DFT results

Co3Ni (P63/mmc); phonons alone in PBEsol, with the spins held in order, at 300 K; electron mean free path due to electron-phonon scattering at 300 K 65.2 nm; resistivity due to electron-phonon scattering at 300 K 2.22 μΩ·cm
cubic MnCu4Sn (#216); phonons alone in PBEsol, with the spins held in order, at 300 K; electron mean free path due to electron-phonon scattering at 300 K 15.2 nm; resistivity due to electron-phonon scattering at 300 K 18.16 μΩ·cm
B2 iron rhodium (#221); phonons alone in PBEsol, with the spins held in order, at 300 K; electron mean free path due to electron-phonon scattering at 300 K 67.1 nm; resistivity due to electron-phonon scattering at 300 K 3.41 μΩ·cm
orthorhombic Mn2RhSn3 (#65); phonons alone in PBEsol, with the spins held in order, at 300 K; electron mean free path due to electron-phonon scattering at 300 K 4.5 nm; resistivity due to electron-phonon scattering at 300 K 53.51 μΩ·cm
tetragonal CeFe4Al8 (#139); phonons alone in PBEsol, with the spins held in order, at 300 K; electron mean free path due to electron-phonon scattering at 300 K 6.7 nm; resistivity due to electron-phonon scattering at 300 K 37.38 μΩ·cm
tetragonal Mn7Pd9 (#139); phonons alone in PBEsol, with the spins held in order, at 300 K; electron mean free path due to electron-phonon scattering at 300 K 33.3 nm; resistivity due to electron-phonon scattering at 300 K 13.02 μΩ·cm
tetragonal Fe3Ni12Zn (#123); phonons alone in PBEsol, with the spins held in order, at 300 K; electron mean free path due to electron-phonon scattering at 300 K 54.5 nm; resistivity due to electron-phonon scattering at 300 K 3.82 μΩ·cm
C14 TiZn2 (#194); phonons alone in PBEsol, with the spins held in order, at 300 K; electron mean free path due to electron-phonon scattering at 300 K 5.4 nm; resistivity due to electron-phonon scattering at 300 K 44.82 μΩ·cm
tetragonal GdRuSn (#129); phonons alone in PBEsol, with the spins held in order, at 300 K; electron mean free path due to electron-phonon scattering at 300 K 3.5 nm; resistivity due to electron-phonon scattering at 300 K 73.81 μΩ·cm
orthorhombic ScFe10Si2 (#71); phonons alone in PBEsol, with the spins held in order, at 300 K; electron mean free path due to electron-phonon scattering at 300 K 3.7 nm; resistivity due to electron-phonon scattering at 300 K 53.95 μΩ·cm
tetragonal Mn5Ga2Si (#139); phonons alone in PBEsol, with the spins held in order, at 300 K; electron mean free path due to electron-phonon scattering at 300 K 8.5 nm; resistivity due to electron-phonon scattering at 300 K 25.04 μΩ·cm